Simulation summary

r²SCAN gives a (1 1 1)-oriented surface of Ni2AlO4 [Fd-3m, no. 227] (Ni termination above Al) a workfunction of 3.4 eV.
r²SCAN gives a (10-11)-oriented surface of ordered Hf0.25Zr0.75N [R-3m, no. 166] (N termination above Zr, N and Zr) a workfunction of 4.0 eV.
r²SCAN predicts that a (0 0 1)-oriented surface of RuAl2 [Fddd, no. 70] (RuAl2 termination above RuAl2) has a workfunction of 4.6 eV.
r²SCAN gives a (2 1 0)-oriented surface of Ti4O3N [Pm-3m, no. 221] (Ti2ON termination above Ti2O2) a workfunction of 3.2 eV.
r²SCAN gives a (0 0 1)-oriented surface of Pt3Sb [I4/mmm, no. 139] (half a layer of Sb termination above Pt) a workfunction of 4.7 eV.
r²SCAN predicts that a (1 1 0)-oriented surface of PdSn3 [Cmce, no. 64] (half a layer of Sn termination above Pd) has a workfunction of 4.2 eV.
r²SCAN predicts that a (1 1 0)-oriented surface of Sc4Ir7Si6 [Im-3m, no. 229] (2 Ir termination above 2 Si) has a workfunction of 4.9 eV.
r²SCAN predicts that a (1 0 0)-oriented surface of Y4RhAl [F-43m, no. 216] (Y termination above 2 Y) has a workfunction of 2.9 eV.
r2SCAN+rVV10 gives a (1 1 0)-oriented surface of Sc5Bi4Te [I4/m, no. 87] (half a layer of ScTe termination above ScBi) a workfunction of 3.6 eV.
r²SCAN predicts that the (001) surface of Ca4ZnGa3 [Pmm2] (ending in Ca over Zn) has a workfunction of 2.8 eV.
r²SCAN predicts that a (1 1 1)-oriented surface of D03 Fe3Ge (half a layer of Ge termination above Fe) has a workfunction of 4.5 eV.
r²SCAN predicts that a (1 0 0)-oriented surface of Pt2AuAl [P4/mmm, no. 123] (half a layer of Pt termination above AuAl) has a workfunction of 4.8 eV.
r²SCAN gives a (0 1 0)-oriented surface of Pd3Sn4 [C2/m, no. 12] (Pd3Sn4 termination above Pd3Sn4) a workfunction of 4.5 eV.
r²SCAN predicts that the (001) surface of Pd5AuGe [P4/mmm] (ending in PdAu over 2 Pd) has a workfunction of 5.2 eV.
r²SCAN gives a (1 1 0)-oriented surface of Ti4ON3 [Pm-3m, no. 221] (half a layer of Ti2N2 termination above Ti2ON) a workfunction of 2.9 eV.
r²SCAN predicts that a (1 1 2)-oriented surface of iron monoboride [I4_1/amd, no. 141] (B termination above Fe) has a workfunction of 5.0 eV. When FeB (Pnma) is measured, the work function is 3.6 eV.
r²SCAN predicts that a (10-10)-oriented surface of Ca3Rh4Al12 [P6_3/mmc, no. 194] (half a layer of Ca termination above 4 Al) has a workfunction of 3.4 eV.
r²SCAN gives a (1 0 -1)-oriented surface of La2Al2Ge3 [C2/m, no. 12] (Ge termination above Al) a workfunction of 3.4 eV.
r²SCAN gives a (1 1 0)-oriented surface of zeta-CoZn13 (Zn termination above 2 Zn) a workfunction of 4.4 eV.
r²SCAN predicts that a (01-12)-oriented surface of CuGePS [R3m, no. 160] (PS termination above CuGe) has a workfunction of 6.2 eV.
r²SCAN gives the (10-11) surface of Hf3NbAl8 [R3m] (ending in half a plane of Al over Hf, 3 Al, Hf, Al and Nb) a workfunction of 4.1 eV.
r²SCAN predicts that the (100) surface of L12 MnNi3 [Pm-3m] (ending in 2 Ni over MnNi) has a workfunction of 4.6 eV.
r²SCAN gives the (101) surface of Y2Ge3 [Immm] (ending in Y over 2 Ge) a workfunction of 2.9 eV.
r²SCAN predicts that a (0 0 1)-oriented surface of HfBe [Cmcm, no. 63] (HfBe termination above HfBe) has a workfunction of 3.8 eV.